DFT results

Cs6PoO6 (space group R-3)
functional: DFT-r2SCAN
average volume of cesium atoms by Bader partitioning: 35.2 Å^3
average volume of polonium atoms by Bader partitioning: 12.6 Å^3
average volume of oxygen atoms by Bader partitioning: 16.5 Å^3

cobalt gold fluoride CoAuF6 (space group P-1)
functional: DFT-HSE06
maximum magnitude of the atomic-sphere moment μ(Co): 3.04 Bohr magnetons
maximum magnitude of the atomic-sphere moment μ(F): 0.21 Bohr magnetons

Y2Ni3AuGe4 (space group P-4m2)
functional: DFT-r2SCAN
modulus of rigidity (G): 52.0 GPa
elastic modulus: 137 GPa
Poisson's ratio (μ): 0.32
theoretical density: 8.41 g/cm^3
inverse volume compressibility: 129 GPa
universal elastic anisotropy index: 0.31

palladium gold bismuth antimonide Pd3AuBi2Sb6 (space group R-3)
functional: DFT-r2SCAN
N(E_F) including spin-orbit coupling: 0.36 per eV per atom

Cs3Yb(SO4)3 (space group Cc)
functional: DFT-r2SCAN
electron density-of-states effective mass: 22 m_e
effective DOS N_c (T = 300 K): 2.7e+21 cm⁻³
energy difference from the first conduction band to the next with the same spin: 4.90 eV
valence band DOS mass: 21 m_e
effective density of states in the valence band at room temperature: 2.4e+21 cm⁻³
energy separation to the next valence band of the same spin: 0.05 eV

Zr6AgAu intermetallic (space group Pm-3)
functional: DFT-r2SCAN
σ_abs/V for a small spherical nanoparticle in water at λ = 400–700 nm: 16 μm²/μm³
σ_abs/V for a small spherical nanoparticle in water at λ = 700–1350 nm: 3.2 μm²/μm³

Tl-1201 (TlBa2CuO5)
functional: DFT-r2SCAN
E_form: -1.70 eV atom⁻¹

C10H8Cl2I2N2Pt (space group C2/c)
functional: r²SCAN+rVV10
average electron effective mass: 8.10 m_e

RaMn(PO4)2 (space group C2/m)
functional: DFT-HSE06
calculated lowest direct bandgap: 3.41 eV
calculated band gap in the presence of spin-orbit coupling: 3.40 eV

cesium copper iridium oxide Cs2Cu2IrO6 (space group R-3m)
functional: r²SCAN+U
ε_2 at 3 eV excluding the intraband (Drude) term: 1.5
ε_2 at 5 eV excluding the intraband (Drude) term: 2.4

hafnium niobium aluminum carbide HfNb3Al2C2 (space group P3m1)
functional: DFT-r2SCAN
n(Hf 5d) per atom summed over filled states: 3.0
band center ε_5d − E_F of occupied Hf states: -3.02 eV
n(Nb 4d) per atom summed over filled states: 4.1
band center ε_4d − E_F of occupied Nb states: -3.08 eV
n(Al 3p) per atom summed over filled states: 2.2
band center ε_3p − E_F of occupied Al states: -2.85 eV

PdCu2Au intermetallic (space group I4/mmm)
functional: DFT-r2SCAN
zz component of the Pd electric-field-gradient tensor in its principal axis system: 2.59 ×10²¹ V/m²
Pd-site field-gradient asymmetry parameter: 0.00
magnitude of the Pd quadrupole coupling constant: 41.3 MHz
highest nuclear quadrupole resonance frequency of palladium: 12.4 MHz
zz component of the Cu electric-field-gradient tensor in its principal axis system: -0.81 ×10²¹ V/m²
Cu-site field-gradient asymmetry parameter: 0.00

titanium vanadium silicide Ti4VSi3 (space group I4/mcm)
functional: DFT-r2SCAN
DOS(E_F): 0.66 per eV per atom

Ca2MgSbO6 (space group P2_1/c)
functional: DFT-r2SCAN
slope of ln(magnetic moment) vs. ln(volume): 0.14
inverse volume compressibility: 134 GPa

tin antimonide Sn3Sb (space group C222)
functional: r²SCAN+rVV10
N_5s(E_F) of Sn in states/(eV·Sn atom): 0.10
N_5p(E_F) of Sn in states/(eV·Sn atom): 0.40
N_5s(E_F) of Sb in states/(eV·Sb atom): 0.065
N_5p(E_F) of Sb in states/(eV·Sb atom): 0.45

lanthanum rhodium platinum silicide La2Rh3PtSi4 (space group P-4m2)
functional: DFT-r2SCAN
remark: metallic, and in good metals electrons carry most of the heat
Pugh's ratio B/G: 2.79
longitudinal wave speed c_L: 5.20 km s⁻¹
S-wave velocity V_S: 2.56 km s⁻¹
Debye sound velocity v_D: 2.87 km s⁻¹
Debye temperature: 328 K
glass limit of κ_lat: 0.85 W/mK

Mo4GaGeC2 (space group P-6m2)
functional: DFT-r2SCAN
plasma frequency ω_p: 5.03 eV
root mean square (RMS) electron velocity on the Fermi surface: 5.06 ×10⁵ m/s
ρλ: 10.2 ×10⁻¹⁶ Ω m²
lowest plasma frequency ω_p: 3.44 eV
maximum Drude plasma frequency: 5.67 eV
product of resistivity and electron mean free path along the most favourable axis: 8.01 ×10⁻¹⁶ Ω m²

Zr3NiPt2ZnGa2 (space group Amm2)
functional: DFT-r2SCAN
unscreened Drude plasma energy: 3.29 eV
minimum Drude plasma frequency over polarization directions: 1.25 eV
lowest plasmon energy: 14.61 eV
opaque-surface solar absorptance α_sol: 44 %
daylight transmittance of a 10 nm film: 19 %
width of the energy range where the principal components of Re ε differ in sign: 0.55 eV

silver palladium sulfide AgPd2S3 (space group P-3m1)
functional: r²SCAN shifted to the HSE06 gap
long-wavelength refractive index: 4.77
electronic contribution to the dielectric constant: 22.8
589 nm refractive index: 3.92
long-wavelength birefringence: 1.422
birefringence at 589 nm: 1.284
threshold energy for direct absorption of 1 per micrometer: 0.81 eV

BiMnGaO5 (space group Pbam)
functional: r²SCAN+U
NN Ga–O separation: 1.90 angstrom
NN Mn–O separation: 1.90 angstrom
NN Bi–O separation: 2.37 angstrom

HfZr2Ag (space group P4/mmm)
functional: DFT-r2SCAN
elastic constant C11: 179 GPa
elastic constant C12: 51.8 GPa
elastic constant C13: 86.5 GPa
elastic constant C33: 146 GPa
elastic constant C44: 69.4 GPa
elastic constant C66: 34.8 GPa

ordered Rb0.5Na0.5AlBr4 (space group R-3)
functional: r²SCAN+rVV10 shifted to the HSE06 gap
long-wavelength refractive index: 1.74
electronic contribution to the dielectric constant: 3.04
589 nm refractive index: 1.77
long-wavelength birefringence: 0.008
birefringence at 589 nm: 0.009
V-number: 37

Ca8CuZn2 intermetallic (space group C2/m)
functional: DFT-r2SCAN
cell volume per atom: 31.4 Å^3/atom

Ca2Hf7O16 (space group R-3)
functional: DFT-r2SCAN
average volume of calcium atoms by Bader partitioning: 12.0 Å^3
average volume of hafnium atoms by Bader partitioning: 9.9 Å^3
average volume of oxygen atoms by Bader partitioning: 13.2 Å^3